Computed values

1. clean Si(001)-(2×1) surface, reaction Si4H10(g) → Si2H5* + Si2H5* (dissociative adsorption; the two halves go to facing atoms of two dimer rows) at whichever two nearby dimer atoms give the lowest path (bare Si and bare Si), A = 2.36 nm² per surface cell: r2SCAN+rVV10 (remark: a state with two lone dangling bonds may have a lower, spin-polarized form) length of the new Si-Si bond in the product (shorter of two) 2.34 Å, length of the new Si-Si bond in the product (longer of two) 2.35 Å